Computed values

r2SCAN predicts that substitutional tin on the gallium site in Ga2S2Se in I4_1md, no. 109 (1 out of 12) has an a-axis lattice constant of 6.933 Å, a lattice constant c of 10.61 Å, a doped-site bond distance d_avg, averaged over the 4 nearest neighbours of 2.624 Å and a relative variation of the volume per atom of 2.075 %.

r2SCAN gives substitutional phosphorus on the germanium site in CGeSi6 in R3m, no. 160 (1 out of 4) an a-axis lattice constant of 3.727 Å, a lattice constant c of 36.12 Å, a doped-site bond distance d_avg, averaged over the 4 nearest neighbours of 2.064 Å and a relative variation of the volume per atom of -0.217 %.

r2SCAN gives La substituting for Sc (site 1 of 2) in Lu3ScO6 in R-3 (1 in 4) an a-axis lattice constant of 9.302 Å, a lattice constant c of 11.16 Å, a doped-site bond distance d_avg, averaged over the 6 nearest neighbours of 2.331 Å and a relative variation of the volume per atom of 3.261 %.

PBEsol gives Ga3NbTi4 in I4/mcm, no. 140 an a-axis lattice constant of 10.11 Å, a lattice constant c of 4.992 Å, a theoretical density of 6.422 g/cm3, a nearest-neighbor distance averaged over all atoms of 2.613 Å and a smallest interatomic separation of 2.496 Å.

r2SCAN predicts that MnAu2Ag6 in C2/m has an a-axis lattice constant of 12.58 Å, a b-axis length of 4.006 Å, a lattice constant c of 6.471 Å, a theoretical density of 11.79 g/cm3, a nearest-neighbor distance averaged over all atoms of 2.841 Å and a cell angle beta (conventional cell) of 108.8 degrees.

r²SCAN+D3(BJ) predicts that substitutional phosphorus on the sulfur site (site 2 of 3) in In6S3Se2Te in P3m1, no. 156 (1 out of 9) has an a-axis lattice constant of 4.012 Å, a lattice constant c of 24.71 Å, a doped-site bond distance d_avg, averaged over the 3 nearest neighbours of 2.524 Å and a relative variation of the volume per atom of -0.739 %.

r2SCAN gives substitutional zinc on the aluminum site (8-fold site) in AgAl3Pt4Y2 in P-4m2, no. 115 (x_Zn = 16.7%) an a-axis lattice constant of 4.036 Å, a lattice constant c of 11.38 Å, a doped-site bond distance d_avg, averaged over the 8 nearest neighbours of 2.827 Å and a relative variation of the volume per atom of -0.060 %.

r2SCAN gives substitutional phosphorus on the sulfur site in STi3 in Cmcm, no. 63 (1 out of 6) an a-axis lattice constant of 3.354 Å, a b-axis length of 9.376 Å, a lattice constant c of 7.672 Å, a doped-site bond distance d_avg, averaged over the 9 nearest neighbours of 2.545 Å and a relative variation of the volume per atom of 0.519 %.

r2SCAN predicts that substitutional silver on the nickel site in NiTi2 in Fd-3m, no. 227 (1 out of 8) has an a-axis lattice constant of 11.34 Å, a doped-site bond distance d_avg, averaged over the 12 nearest neighbours of 2.786 Å and a relative variation of the volume per atom of 2.509 %.

r2SCAN predicts that Ca2Ga4PtZn3 in P-4m2, no. 115 has an a-axis lattice constant of 4.198 Å and a lattice constant c of 10.66 Å.

r2SCAN gives AuInScZn in F-43m, no. 216 an a-axis lattice constant of 6.666 Å, a theoretical density of 9.464 g/cm3, a nearest-neighbor distance averaged over all atoms of 2.887 Å and a smallest interatomic separation of 2.887 Å.

r2SCAN predicts that Au2BaGa2 in I4/mmm, no. 139 has an a-axis lattice constant of 4.578 Å and a lattice constant c of 11.07 Å.

PBEsol gives lanthanum aluminum germanide (LaAlGe) in P-6m2, no. 187 an a-axis lattice constant of 4.285 Å and a lattice constant c of 4.302 Å.

r2SCAN predicts that substitutional antimony on the silicon site (site 2 of 2) in C5Si2TiW2 in P3m1, no. 156 (1 out of 8) has an a-axis lattice constant of 3.157 Å, a lattice constant c of 14.07 Å, a doped-site bond distance d_avg, averaged over the 4 nearest neighbours of 2.111 Å and a relative variation of the volume per atom of 1.923 %.

r²SCAN+D3(BJ) predicts that substitutional selenium on the chlorine site in Cl2H4O2Sr in C2/c, no. 15 (1 out of 8) has an a-axis lattice constant of 11.95 Å, a b-axis length of 6.460 Å, a lattice constant c of 6.555 Å, a doped-site bond distance d_avg, averaged over the 2 nearest neighbours of 2.241 Å and a relative variation of the volume per atom of 2.358 %.

r2SCAN predicts that Mo6Ta2Ti in P-31m, no. 162 has an a-axis lattice constant of 7.718 Å and a lattice constant c of 2.810 Å.